Computed values

Within perturbation theory (r²SCAN), KTaWN4 in I-4 (temperature: 300, bands: hse06, carriers: holes, doping: 19) is found to have an electronic permittivity, as AMSET was given it of 5.8.